cubic MgHfIr₂ [#225]
functional: PET-OMAD-S (machine-learned potential)
remark: without LO-TO splitting
ω_max(Γ): 311 1/cm

triclinic CuHSe [#2]
functional: rVV10
remark: without LO-TO splitting
ω_max(Γ): 4214 1/cm